Simulation summary

| Crystal | Space group | Case | Functional | Remark | log₁₀ cv for 50% Br trapping at 100 °C (cv in vacancies per host atom) | log₁₀ cv for 50% Br trapping at 400 °C (cv in vacancies per host atom) | log₁₀ cv for 50% Br trapping at 800 °C (cv in vacancies per host atom) |
|---|---|---|---|---|---|---|---|
| cubic ruthenium aluminide | Pm-3m | bound Br–vacancy pair, with the vacancy on the Ru site, | RPBE on rescaled r²SCAN geometries | not checked against measurements; the small cell strains the interstitial, raising its energy | -68.1 | -38.4 | -24.5 |
| cubic tungsten | Pm-3n | bound vacancy–bromine pair, energetically preferred site on the W sublattice | PBEsol on rescaled r²SCAN geometries | not checked against measurements | -107.4 | -59.9 | -37.8 |